Simulation summary

We ran rev-vdW-DF2 on adsorbed MoO$_{2}$Cl$_{2}$ on bare Ru(0001) (coverage 0.99 per nm², reacted: split into MoO2Cl (on Ru) and Cl (on Ru), 1 Mo-Cl bond opened) (remark: the same calculation in r2SCAN+rVV10 missed its lab check; other products may be lower) and found that its reactive adsorption energy from the gas (negative if exothermic) is -3.66 eV.

When hexafluorobutadiene adsorbed on α-cristobalite SiO2(101) with 4.9 Si-CH3 per nm² (coverage 0.61 per nm², reacted: C5H3F6 (with CH3 from the surface, on Si)) is calculated with HSE06-D3//r²SCAN+rVV10 (remark: not checked against measurements; other products may be lower), the reactive adsorption energy from the gas (negative if exothermic) is -0.86 eV.

When SiMeCl3 adsorbed on bare Si(100), with buckled dimers (p(2×2)) (coverage 0.85 per nm², reacted: split into SiCH3Cl2 (on Si) and Cl (on Si), 1 Si-Cl bond opened) is calculated with r²SCAN+rVV10 (remark: this method missed its lab check; other products may be lower), the reactive adsorption energy from the gas (negative if exothermic) is -2.49 eV.

We ran rev-vdW-DF2//r²SCAN+rVV10 on AlHMe2 adsorbed on hydroxylated anatase TiO2(001), with 4.7 terminal OH per nm² (coverage 0.78 per nm², reacted: split into AlCH3 (on O) and CH4 (unbound), 1 Al-H and 1 Al-C bonds opened and 1 C-H bond formed) (remark: not checked against measurements; electrons probably enter the slab's conduction band, so it's sensitive to the cell and method; the real surface's reconstruction is left out; counts from the monomer, though the vapour can be largely dimers; other products may be lower) and found that its reactive adsorption energy from the gas (negative if exothermic) is -2.71 eV.